DFT results

The (110) surface of LaYAgCu (space group F-43m) (10.2 Å film) was studied in r²SCAN+SOC, where its surface energy equals 0.9 J m-2. A neutral F-site vacancy (VF) (site 1 of 2) in K₅F₄Cl (space group R3̄m, rhombohedral) (40-atom simulation cell) was studied in r²SCAN+rVV10, where its total spin moment per cell equals 1 Bohr magnetons and its max. atomic spin moment m_s equals 0.021 Bohr magnetons. The (100) face of YbRu₂Si₂ (space group I4/mmm, tetragonal) (6.2 Å thick layer) was studied in r2SCAN, where its average distance from each atom to its closest neighbor equals 2.492 Å, its film thickness measured between the outermost atomic centers equals 4.142 Å and its shortest interatomic distance d_min equals 2.314 Å. Within r²SCAN+D3(BJ), a neutral V vacancy in VTaO4 (space group I-4m2) (30-atom cell) is found to have an average DOS within approximately ±0.4 eV of the Fermi level of 0.107 states/eV per atom, a spin polarization near the Fermi level of 99.60 %, a total spin moment per cell of 5 Bohr magnetons and a max. atomic spin moment m_s of 1.064 Bohr magnetons. The (100) face of CrCo₅ (space group C2/m, monoclinic) (3.7 Å thick layer) was studied in PBEsol (remark: doubtful), where its average distance from each atom to its closest neighbor equals 2.336 Å, its film thickness measured between the outermost atomic centers equals 2.301 Å and its shortest interatomic distance d_min equals 2.301 Å. Tb₂O₂Te (space group I4/mmm, tetragonal) was studied in HSE06 (remark: doubtful), where its calculated E_g equals 1.9 eV. Co₂Al (space group I4/mcm, tetragonal) was studied in r2SCAN, where its calculated E_g equals 0.0 eV. The (110) face of NiAuSn₆ (space group C2/m, monoclinic) (9.9 Å thick layer) was studied in MACE-MPA-0 (machine-learned potential), where its surface energy equals 0.5 J m-2. Within r2SCAN, a neutral Sn vacancy in Ti2TaSn (space group P42/mmc) (32-atom cell) is found to have an average outward displacement of the defect's nearest neighbors of -0.024 Å and a maximum displacement of a host atom from its unrelaxed position of 0.083 Å. Within PBEsol, the (100) face of Mn₂Fe₃Ni₂ (space group C2/m, monoclinic) (14.8 Å thick layer) (remark: not the ground state; doubtful) is found to have a surface energy of 3.1 J m-2. Neutral antisite Ga on the Fe sublattice (GaFe) in Mg₂FeGa₃ (space group P6₃/mmc, hexagonal) (36-atom simulation cell) was studied in HSE06, where its average DOS within approximately ±0.4 eV of the Fermi level equals 0.240 states/eV per atom, its spin polarization near the Fermi level equals -3.66 %, its total spin moment per cell equals 11.04 Bohr magnetons and its max. atomic spin moment m_s equals 2.781 Bohr magnetons. Within r2SCAN, alpha-Cr₅Al₈ (space group R3m, rhombohedral) (remark: doubtful) is found to have an average DOS within approximately ±0.4 eV of the Fermi level of 0.507 states/eV per atom, a spin polarization near the Fermi level of -24.26 % and a max. atomic spin moment m_s of 2.225 Bohr magnetons. The (110) face of V₅MnFe₄ (space group P4/mmm, tetragonal) (6.0 Å thick layer) was studied in PBEsol, where its workfunction equals 4.8 eV. Within HSEsol+SOC, Cl substituting for Se (site 3 of 7) in TiMo3Se7Te (space group P1) (1 in 14) is found to have an average DOS within approximately ±0.4 eV of the Fermi level of 0.211 states/eV per atom. LaAgGa₂ (space group Cmcm, orthorhombic) was studied in PBEsol, where its cell volume per atom equals 21 Å^3/atom. The (110) face of La₅PtZn₄ (space group P4/mmm, tetragonal) (5.2 Å thick layer) was studied in HSE06, where its calculated E_g equals 0.0 eV.